First-principles data

Crystal & Space group & Case & Functional & Remark & Highest Γ-point phonon frequency [cm⁻¹] \\
\hline
Z-phase TaCrN & - & +0.75% biaxial strain in the (001) plane & DFT (PBEsol) & without LO-TO splitting & 592 \\
PdNiGe & #129 & - & HISS & without LO-TO splitting & 308 \\